Calculated properties

| crystal | symmetry | functional | volume [Å³ per atom] |
|---|---|---|---|
| LuPt2Sn | P63/mmc | PBE | 20.0 |